First-principles data

Compound, System, Theory, Lowest optical phonon frequency at Γ (imaginary shown as negative) [1/cm]
Hf2S3Se, sheet, PET-OMat-S+D3(BJ) (machine-learned potential), 48.11